Computed values

## low-density amorphous InGaZnO4 (5.53 g/cm³), O atom (bonded to 2 In and 1 Zn; to 3 In and 1 Zn without the defect; 3.27 Å from the defect) at interstitial H (charge -1; as a hydroxyl; nearest metals In at 2.6 Å, Ga at 2.6 Å, Ga at 3.1 Å, In at 3.3 Å and Ga at 3.4 Å)
r²SCAN results
remark: such values missed their lab check; a learned potential made the glass; metals trap two of the electrons, and in HSE06 such forms are almost never as stable as charge +1
C_Q(¹⁷O): 5.95 MHz
quadrupolar asymmetry: 0.29